Computed values

Compound & Space group & Case & Method & Remark & Result \\
\hline
amorphous Ga-Zn-O with Ga:Zn = 1:1 & - & Ga atom (bonded to 4 O; 3.48 Å from the defect) at an O vacancy (charge 0; the missing O was bonded to 2 Ga and 1 Zn; nearest metals Ga at 1.5 Å, Ga at 1.7 Å, Zn at 2.5 Å, Ga at 3.5 Å and Ga at 3.8 Å) & LAK on r2SCAN geometries & such values missed their lab check; a learned potential made the glass & C_Q (e²qQ/h) of ⁷¹Ga 11.5 MHz \\
polar Pca2₁ HfO$_2$ with cation-site fractions of 3.12% Ba and 6.25% Ta & - & zero external stress, one Hf$_{29}$Ta$_2$BaO$_{64}$ SQS supercell, one domain, index 1 for the long axis and 3 for the polar axis, pointing along P relative to fluorite & hybrid DFT (HSE06) & not checked against measurements & e33 piezoelectric coefficient -1.40 C m⁻²; e31 piezoelectric coefficient -2.27 C m⁻²; e32 piezoelectric coefficient -1.48 C m⁻²; e15 piezoelectric coefficient -0.30 C m⁻²; e24 piezoelectric coefficient 0.63 C m⁻² \\
pristine Cu(111) & - & C atom (in a molecule with no bond to the surface; bonded to 2 H and 2 C) of intact adsorbed Si(nPr)Cl3, surface concentration Γ = 1.14 nm⁻² & PBEsol ΔSCF on r2SCAN+rVV10 geometries & not checked against measurements; at best metastable, as a reacted form is lower & core-level C 1s binding-energy shift (relative to C bonded to 2 H and 2 C in gaseous Si(nPr)Cl3, after adding the adsorbate-free surface's work function) -1.20 eV \\
Q³ α-cristobalite SiO$_2$(101) surface (4.9 SiOH nm⁻²) & - & gain peak (mostly the antisymmetric N-C stretch of CH3 bonded to N; the higher in wavenumber of 2 such) in the infrared difference spectrum (after less before, reacting groups only, field normal to the surface, 20 cm-1 line width) of the step O-H* + HfCp(NMe2)3 → O-Hf(NMe2)3* + CpH, supercell cross-section 1.6 nm² & r2SCAN+rVV10 & not checked against measurements; the product may have lower forms & IR band strength gained per cell, quoted for a single line with the same peak height 27 km/mol \\
theta-Al$_2$O$_3$ & - & $\mathrm{Hf_{Al}}$-$\mathrm{N_{O}}$ complex, lowest-energy configuration for each charge state & hybrid DFT (HSE06) & not checked against measurements & (0/−1) thermodynamic transition level above the valence band edge 6.17 eV; d(E$_T$ − E$_V$)/dp, 0/-1 level 9 meV/GPa; pressure coefficient of E$_C$ − ε(0/-1) 37 meV/GPa \\
fluorinated m-ZrO$_2$($\bar{1}$11), F areal density 18.0 × 10¹⁴ cm⁻² & - & reaction Zr(OCH3)* + F* + Si(CH3)3(OCH3)(g) → Zr(OCH3)2* + SiF(CH3)3(g) at a top Zr atom (originally bonded to 6 F; already out on the surface, 6.4 Å from its lattice site), rebuilt surface, 1.33 nm² simulation cell & ωB97M-V//r2SCAN+rVV10 & not checked against measurements; includes a rearrangement of the surface; the surface has many rebuilt forms, and lower ones may exist; the surface is metastable, as it has a lower form & reaction energy ΔE for taking up the ligand -0.61 eV \\
diamond cubic Si & - & $\mathrm{Se_{Si}}$-$\mathrm{V_{Si}}$ complex, lowest-energy configuration for each charge state & DFT (r2SCAN) & - & relaxation volume in charge state -1 with the Fermi level at the valence band maximum -13.7 Å^3; relaxation volume for q = -1, E$_F$ at the CBM -10.9 Å^3; (dE_f/dε_∥)_min over orientations, (001) biaxial strain, tension positive, q = -1, E$_F$ = E$_{VBM}$ 77 meV/%; largest (most positive) strain derivative of the formation energy among defect orientations, (001) biaxial tension, charge state -1, Fermi level at the valence band maximum 162 meV/%; strain derivative of the defect formation energy for uniaxial stress along [110] (tensile strain positive), charge state -1, E$_F$ at the VBM, minimum over defect orientations 14 meV/%; max ∂E$_{form}$/∂ε for [110] uniaxial stress, tension positive, maximum taken over orientations, charge state q = -1, ε$_F$ = VBM 137 meV/% \\
reaction Si$_3$H$_8$* → SiH$_3$SiHSiH$_3$* + H* on Si-terminated PtSi(011) (axes b < a < c) precovered with 15.8 Si per nm² & - & cell cross-section 1.58 nm^2 & harmonic transition-state theory on rev-vdW-DF2 & this method missed its lab check on clean surfaces' barriers; the surface itself rearranges; the search may have missed a lower arrangement of the layer & 200 °C forward rate constant, log10(k/s⁻¹) 6.2; 300 °C forward rate constant, log10(k/s⁻¹) 7.2; 400 °C forward rate constant, log10(k/s⁻¹) 7.9; log10 of the reaction probability per incident gas molecule at 300 °C -4.6 \\
amorphous In-Zn-O with In:Zn = 2:1 & - & O atom (bonded to 2 In and 2 Zn; 3.42 Å from the defect) at interstitial H (charge +1; as a hydroxyl; nearest metals Zn at 2.4 Å, In at 2.8 Å, In at 2.8 Å, In at 2.9 Å and In at 3.2 Å) & LAK on r2SCAN geometries & such values missed their lab check; a learned potential made the glass & ¹⁷O quadrupole coupling constant (C_Q) -1.92 MHz \\
interstitial H in amorphous In-Zn oxide (In:Zn = 1:3) & - & 153-atom sample no. 7 & HSE06 (relaxed in HSE06) + transition-state theory with r2SCAN prefactors & a learned potential made the glass; the activation energy is too high, to judge by measurements & log₁₀(D₀ / cm² s⁻¹) for charge state +1, 100–400 °C -0.8 \\
monoclinic ZrO$_2$ & P2$_1$/c, no. 14 & $\mathrm{Nb_{Zr}}$-$\mathrm{Sc_{Zr}}$ complex, charge -1, spin 1/2, about C1 symmetry, nucleus: Nb with 7 O at 1.96 to 2.31 Å, part of the defect and with the most spin & hybrid DFT (HSE06) & transition-metal guests' couplings missed their lab check; the orbital term is left out, and may be large & dipolar ⁹³Nb hyperfine coupling T (A∥ = A$_{iso}$ + 2T) 110 MHz \\
one copper adatom on a 1×1 commensurate silver overlayer two atomic layers thick on Ru(0001) & - & - & r2SCAN+rVV10 & this method missed its lab check on metal adatoms; the adatom is metastable, as it's lower once it enters or rearranges the surface; the added element's arrangement is assumed & adatom adsorption energy E$_{ads}$ (gas-phase atom as zero, negative if bound) -2.804 eV \\
originally bare monoclinic HfO$_2$($\bar{1}$11) on which O has been replaced by 2 F at 1.5 per nm² & - & recoil ejection of HfF from the surface, outward-normal kick to the whole HfF group incl. shared ligands, 6 Hf-O and 1 F-Hf bonds to the surface, Hf 1.93 Å below the highest atom, 1.31 nm² cell, 0 K, one trajectory, 25.41 eV recoil, departing fragment = kicked atoms plus ligands that stayed on them, minus any that broke away & r2SCAN molecular dynamics & - & kinetic energy associated with the fragment's normal velocity at 231.02 fs 3.99 eV \\
low-density a-InGaZnO$_4$ model with ρ = 5.53 g·cm⁻³ & - & O atom (neighbours Ga at 1.84 Å (which has 4 O), In at 2.07 Å (5 O), In at 2.15 Å (5 O)), non-defective cell, melt-quench realization 6, spectrum broadened by 1 eV, photon energies calibrated using the experimental ZnO peak & r2SCAN with a full core hole & not checked against measurements; a learned potential made the glass & oxygen K-edge photoabsorption cross section at peak 1 of 5 0.85 Mb; O K-edge XAS peak cross-section (peak 2 of 5) 0.86 Mb; σ$_{abs}$ at the 3rd of 5 O K-edge peaks 0.77 Mb; σ$_{abs}$ at the 4th of 5 O K-edge maxima 0.37 Mb; σ$_{abs}$ at the 5th of 5 O K-edge maxima 0.44 Mb \\
isolated slab of 6 cation layers cleaved from bulk Fm-3m fluorite CeO$_2$ parallel to (100) & - & -2% in-plane biaxial strain, unpassivated & r2SCAN+rVV10 & the same calculation in HSE06 missed its lab check; the k-mesh can miss a band edge & ionisation energy from the bulk band edge (mean of both faces) 7.66 eV \\
HCOOH* decomposition to HCOO* and H* on the (321) face of molybdenum carrying 1.8 acetylacetonate groups per square nanometer & - & 1.67 nm² cell, acac: acetylacetonate & rev-vdW-DF2 & this method missed its lab check on clean surfaces' barriers; the layer has a lower arrangement that the search missed & activation energy from the adsorbed reactant 0.45 eV; reverse barrier referenced to the products adsorbed separately 2.08 eV \\
tetragonal IrO$_2$ & P4$_2$/mnm, no. 136 & tantalum diffusion by exchange with a vacancy, occupying the Ir lattice site, associated with a missing Ir atom & PBEsol on r2SCAN geometries & the same calculation in r2SCAN missed its lab check; a lower path may be missing & diffusion activation energy at constant vacancy concentration 4.35 eV \\
gaseous BH(tBu)2 & - & name: bis(tert-butyl)borane & ωB97M-V//ωB97X-D3(BJ) & more diffuse functions might bind the anion more; the ion is at best metastable & contribution of boron 2p atomic orbitals to the molecular orbital holding the excess electron in the relaxed anion 81 %; contribution of carbon 2p atomic orbitals to the molecular orbital holding the excess electron in the relaxed anion 4 %; contribution of carbon 2s atomic orbitals to the molecular orbital holding the excess electron in the relaxed anion 4 %; fraction of the excess-electron orbital not spanned by the occupied free-atom shells at the anion equilibrium geometry 4 %; r$_{rms}$ (added-electron orbital, anion at its optimized geometry) 2.4 angstrom \\
cubic NiAl & Pm$\bar{3}$m, no. 221 & iridium diffusion by exchange with a vacancy, occupying the Ni lattice site, associated with a missing Ni atom & RPBE on r2SCAN geometries & not checked against measurements & vacancy–solute binding energy, positive for attraction 0.07 eV \\
W & Im-3m & ordered alloy with Ag on 1 of 16 W sites, neutral W15Ag cell of symmetry Pm-3m, in tension along [100], other stresses relaxed & DFT (PBEsol) & not checked against measurements; earlier instabilities weren't tested & ideal strength in tension (first peak of the true stress vs. strain curve) 21.6 GPa; nominal tensile strain at the stress maximum 12.5 %; solute-induced relative change in the host's ideal strength in tension -27.6 % \\
hexagonal Ti$_2$AlC & P6$_3$/mmc, no. 194 & zirconium diffusion by exchange with a vacancy, occupying the Al lattice site, associated with a missing Al atom & RPBE on r2SCAN geometries & not checked against measurements & vacancy–solute binding energy, positive for attraction 0.02 eV \\
gaseous Y(iPr)Cl2 & - & name: dichloro(isopropyl)yttrium & binary-encounter-Bethe (BEB) theory on G0W0 levels//ωB97X-D3(BJ) & not checked against measurements & total EI cross section (10 eV) 0.274 Å²; total EI cross section (12 eV) 1.03 Å²; total EI cross section (15 eV) 3.88 Å²; total EI cross section (20 eV) 8.75 Å²; total EI cross section (30 eV) 15.1 Å²; total EI cross section (50 eV) 20.0 Å² \\
Si_1 on Ir(100) & - & - & RPBE & not checked against measurements & adatom adsorption energy E$_{ads}$ (gas-phase atom as zero, negative if bound) -6.367 eV \\
acid hydrolysis of the Ti–N bond by aqueous H$_3$O⁺ in the TiF$_3$-NH$_2$ cluster model of an oxidized titanium nitride surface & - & extra explicit H2O: 3, etchant: 1 mol/L, reaction type: hydrolysis & DLPNO-CCSD(T)/CBS//B3LYP-D4 plus ωB97M-V/SMD solvation & this method missed its lab check; includes the metal's uptake of water; the metal may hold too few waters & Gibbs free energy of the reactant complex relative to the separated reactants at 25 °C -93.7 kJ mol⁻¹; ΔG$_{TS}$ relative to the free reactants for Ti–N bond scission at 25 °C -29.7 kJ mol⁻¹; Gibbs free energy of the product complex relative to the separated reactants at 25 °C -125.0 kJ mol⁻¹ \\
O$_2$ interstitial in amorphous Ga-Zn oxide with a cation ratio of Ga:Zn = 1:2 & - & mean over near-void sites & hybrid DFT (HSE06) & a learned potential made the glass; not checked against measurements; it may sooner change its charge at most sites; a lower hop is often missed; one hop doesn't show how mobile it is; the sites that gave a value needn't be typical & lowest barrier for an elementary O$_2$ migration step at charge 0 1.53 eV \\
V_O near the a-Al$_2$O$_3$/β-Ga$_2$O$_3$($\bar{2}$01) interface & - & within non-crystalline Al$_2$O$_3$, 5.0 Å from interface no. 1 & DFT (r2SCAN) & one site in one model; shallow levels aren't counted; a lower structure may be missing & stable charge across the gap of β-Ga2O3 2 e \\
clean β-Ga$_2$O$_3$(010) slab & - & ordered monolayer of the carboxylic acid C19H38O2 (R-COOH → RCOO* + H*, R = octadecyl, H* on a surface anion), 1-molecule cell, 1.46 molecules/nm² & BEEF-vdW on rev-vdW-DF2 geometries & this kind of calculation missed its lab check; such changes were mostly too negative & ΔWF upon coating (vacuum-level offset, band bending not included) -1.26 eV \\
amorphous Ga-Zn-O with Ga:Zn = 5:1 & - & Ga atom (with a share of the trapped electrons; neighbours O at 1.86, 1.88 and 1.98 Å; nearest metal Ga at 2.38 Å; 1.7 Å from the defect) at an O vacancy with one H 3.9 Å away (charge -1; as H on metal; the missing O was bonded to 2 Ga and 2 Zn; the metals nearest to the vacant site are Ga at 1.4 Å, Ga at 1.7 Å, Ga at 2.1 Å, Ga at 3.0 Å and Ga at 3.6 Å) & HSE06 ΔSCF on r2SCAN geometries & not checked against measurements; a learned potential made the glass; metals trap two of the electrons; without the cell's charged background, about 0.2 eV higher per unit of positive charge & core-electron binding energy shift ΔCEBE of Ga 2p from the Ga mean in the defect-free film -0.54 eV \\
Sb substituting for Si at the metastable form of the coincidence interface of Si-terminated NiSi2(111) with N-terminated TiN(111) & - & Γ = 1/0.88 atoms/nm², 7:12 interface supercell, twisted by 10.9°, TiN lattice strained -2.8% and -2.8% & DFT (r2SCAN) & not checked against measurements; an idealized interface, with no sites tried inside the TiN; the clean interface may be only metastable & minimum segregation energy over all sites, relative to a substitutional site in bulk NiSi$_2$ (negative if bound) -1.32 eV \\
amorphous In-Ga-Zn oxide (In:Ga:Zn = 1:3:6) & - & Ga atom (bonded to 4 O; 3.39 Å from the defect) at an O vacancy holding one H (charge -1; as H on metal; the missing O was bonded to 1 Ga and 3 Zn; nearest metals Zn at 1.9 Å, Zn at 2.0 Å, Ga at 2.1 Å, Zn at 2.7 Å and Ga at 2.8 Å) & DFT (r2SCAN) & not checked against measurements; a learned potential made the glass; metals trap two of the electrons, and in HSE06 such forms are almost never as stable as charge +1; without the cell's charged background, about 0.2 eV higher per unit of positive charge; with the core hole its sign may differ & ΔE$_B$(Ga 1s, initial state) with respect to the pristine-film Ga average 0.00 eV; Ga 1s BE shift (initial state only, same atom, defective minus pristine) 0.08 eV \\
amorphous GeSe2 & - & reaction Ge-Se + HBr → Ge-Br + H-Se of one molecule with one Ge-Se bond, mean over 3 typical bonds & rev-vdW-DF2 on r2SCAN+rVV10 geometries & the same calculation in r2SCAN+rVV10 missed its lab check on reaction energies; a learned potential made the glass; at some sites the attacked bond doesn't fully break & reaction energy relative to the gas-phase molecule and the pristine glass (negative = exothermic) 0.22 eV \\
diamond (C) & - & $\mathrm{Zr_{C}}$, lowest-energy configuration for each charge state & DD-r2SCAN & - & lowest of the three principal elastic dipole components, charge +1, Fermi level pinned to the VBM (positive = lattice dilation) 27.0 eV; elastic dipole tensor, middle principal component, q = +1, E$_F$ at VBM, positive if the defect expands the lattice 48.9 eV; largest eigenvalue of the defect force-dipole tensor at charge +1, with the Fermi level at the valence band edge (positive when the defect expands the lattice) 64.0 eV \\